Computed values

We ran RPBE on rescaled r2SCAN geometries on a free-standing 1.12 nm thick (10-10) film of Pd2Si (P-62m) (14 atomic layers, both faces Pd-terminated and cut 0.34 Å above the next Si layer, 300 K, current along [1-210]) (remark: not checked against measurements) and found that its G_ball/W is 4.80 G₀/nm, its ballistic electrical conductance divided by cross-section area is 0.327 ×10¹⁵ S/m², its ballistic G/A as a fraction of the bulk value is 0.911 and its conductivity relative to bulk at the same constant relaxation time is 0.616.
When a freestanding (110) thin film (t = 1.87 nm) of Ta (#229) (8 atomic layers thick, [001] transport direction, T = 300 K) is calculated with PBEsol + non-self-consistent spin-orbit coupling on rescaled r2SCAN geometries (remark: not checked against measurements), the G_ball/W is 40.6 G₀/nm, the ballistic electrical conductance divided by cross-section area is 1.70 ×10¹⁵ S/m², the ballistic G/A as a fraction of the bulk value is 0.910 and the conductivity relative to bulk at the same constant relaxation time is 0.817.
When a freestanding (100) thin film (t = 3.93 nm) of Cu (#225) (22 atomic layers thick, [011] transport direction, T = 300 K) is calculated with r2SCAN (remark: not checked against measurements), the G_ball/W (ΔEF = -0.2 eV) is 57.1 G₀/nm, the G_ball/W (ΔEF = -0.1 eV) is 58.5 G₀/nm, the G_ball/W (ΔEF = +0.1 eV) is 59.9 G₀/nm and the G_ball/W (ΔEF = +0.2 eV) is 60.5 G₀/nm.
We ran RPBE on rescaled PBEsol geometries on a freestanding (11-20) thin film (t = 0.49 nm) of Co (#194) (4 atomic layers thick, [0001] transport direction, T = 300 K) (remark: not checked against measurements) and found that its G_ball/W is 6.34 G₀/nm, its ballistic electrical conductance divided by cross-section area is 0.976 ×10¹⁵ S/m², its ballistic G/A as a fraction of the bulk value is 0.731, its conductivity relative to bulk at the same constant relaxation time is 0.812 and its majority-spin fraction of the ballistic conductance is 51 %.
We ran r2SCAN on a freestanding (100) thin film (t = 1.1 nm) of Mo (#229) (7-atomic-layer slab, ordered F adsorption on the top side at a coverage of 10.1 × 10¹⁴ atoms/cm², conduction along [001] at 300 K) (remark: not checked against measurements; its moments are unsure; a lower magnetic state may have been missed) and found that its G_ball/W is 13.3 G₀/nm, its ballistic electrical conductance divided by cross-section area is 0.931 ×10¹⁵ S/m², its ballistic G/A as a fraction of the bulk value is 0.756 and its conductivity relative to bulk at the same constant relaxation time is 0.452.
When a freestanding (0001) thin film (t = 3.02 nm) of MoP (#187) (19 atomic layers, P-terminated on both sides, T = 300 K, transport along [1-100]) is calculated with PBEsol on rescaled r2SCAN geometries (remark: not checked against measurements), the G_ball/W is 21.9 G₀/nm, the ballistic electrical conductance divided by cross-section area is 0.566 ×10¹⁵ S/m², the ballistic G/A as a fraction of the bulk value is 0.913 and the conductivity relative to bulk at the same constant relaxation time is 0.679.
We ran r2SCAN on a freestanding (110) thin film (t = 1.41 nm) of Nb (#229) (6 atomic layers thick, [1-1-1] transport direction, T = 300 K) (remark: not checked against measurements) and found that its G_ball/W (ΔEF = -0.2 eV) is 27.6 G₀/nm, its G_ball/W (ΔEF = -0.1 eV) is 25.5 G₀/nm, its G_ball/W (ΔEF = +0.1 eV) is 24.2 G₀/nm and its G_ball/W (ΔEF = +0.2 eV) is 23.5 G₀/nm.
When a freestanding (11-20) thin film (t = 0.44 nm) of NTa (#187) (3 atomic layers thick, [0001] transport direction, T = 300 K) is calculated with RPBE on rescaled r2SCAN geometries (remark: not checked against measurements), the G_ball/W is 5.19 G₀/nm, the ballistic electrical conductance divided by cross-section area is 0.905 ×10¹⁵ S/m², the ballistic G/A as a fraction of the bulk value is 32.3, the conductivity relative to bulk at the same constant relaxation time is 46.0 and the majority-spin fraction of the ballistic conductance is 55 %.
We ran RPBE on rescaled r2SCAN geometries on a freestanding (11-20) thin film (t = 1.1 nm) of Os (#194) (8 atomic layers thick, [0001] transport direction, T = 300 K) (remark: not checked against measurements; the relaxation wasn't fully converged; functionals differ widely on its moments) and found that its G_ball/W (ΔEF = -0.2 eV) is 13.7 G₀/nm, its G_ball/W (ΔEF = -0.1 eV) is 15.2 G₀/nm, its G_ball/W (ΔEF = +0.1 eV) is 14.6 G₀/nm and its G_ball/W (ΔEF = +0.2 eV) is 13.2 G₀/nm.
When a freestanding (100) thin film (t = 1.37 nm) of NZr (#225) (6 atomic layers thick, [001] transport direction, T = 300 K) is calculated with RPBE on rescaled r2SCAN geometries (remark: not checked against measurements), the G_ball/W (ΔEF = -0.2 eV) is 15.2 G₀/nm, the G_ball/W (ΔEF = -0.1 eV) is 15.1 G₀/nm, the G_ball/W (ΔEF = +0.1 eV) is 15.3 G₀/nm and the G_ball/W (ΔEF = +0.2 eV) is 16.1 G₀/nm.
When a free-standing 1.24 nm thick (111) film of TiSi2 (Fddd) (with a the shortest axis and c the longest, 20 atomic layers, both faces Si-terminated and cut 0.28 Å above the next Si layer, 300 K, current along [1-10]) is calculated with PBEsol on rescaled r2SCAN geometries (remark: not checked against measurements; partly reconstructed from the ideal cut), the G_ball/W (ΔEF = -0.2 eV) is 7.60 G₀/nm, the G_ball/W (ΔEF = -0.1 eV) is 7.61 G₀/nm, the G_ball/W (ΔEF = +0.1 eV) is 6.16 G₀/nm and the G_ball/W (ΔEF = +0.2 eV) is 5.41 G₀/nm.
When a freestanding (110) thin film (t = 0.4 nm) of AlNi (#221) (2 atomic layers thick, [1-10] transport direction, T = 300 K) is calculated with r2SCAN (remark: not checked against measurements), the G_ball/W is 7.34 G₀/nm, the ballistic electrical conductance divided by cross-section area is 1.40 ×10¹⁵ S/m², the ballistic G/A as a fraction of the bulk value is 1.37 and the conductivity relative to bulk at the same constant relaxation time is 1.39.